[MACE-MPA-0 (machine-learned potential)] TiNbO₄ (space group Pmma), (100) slab, film thickness 3.9 Å: surface energy = 0.37 J/m²
[MACE-MPA-0 (machine-learned potential)] MgIrGe (space group P4/nmm): formation energy = -0.47 eV per atom
[PET-OMAD-S (machine-learned potential)] SrMg₅Se₆ (space group C2/m): formation energy = -1.37 eV per atom
[r²SCAN] RaFeTeO6 (space group P312): largest spin moment on one atom = 1.733 μB
[SCAN] MnAl12 (space group Im-3): density of states within about 0.4 eV of the Fermi level = 0.259 states/eV per atom
[r²SCAN] MgHg₂Zn₂Se₅ (space group I4̄m2), (100) slab, film thickness 4.2 Å: ionization energy = 5.79 eV
[TASK] Sc2HfP2 (space group P4/mbm), Se substituting for P, 1 in 16: density of states within about 0.4 eV of the Fermi level = 0.596 states/eV per atom
[rVV10] Hf₄S₂Se₅Te (space group Pm), neutral missing selenium atom (site 2 of 5), 48-atom simulation cell, with respect to the elemental phases (remark: doubtful): formation energy = 3.29 eV
[GGA-PBEsol] Ca₂Mg₄Zn, (0001)-cut slab, thickness ≈ 15 Å, indices referred to the ordered cell: density of states within about 0.2 eV of the Fermi level = 0.727 states/eV per atom
[LDA] Sn₃GeS₄Se₄ (space group P222): electron effective mass = 0.38 electron masses
[PBEsol+D3] Lu₄SiCCl₄ (space group P2/m): volume = 20.8 Å³ per atom
[LDA] Sr₃CaSe₄ (space group Pm3̄m), barium-on-strontium substitution, 1 out of 12: calculated widest gap near the Fermi level = 1.905 eV, calculated gap between filled and empty levels = 1.905 eV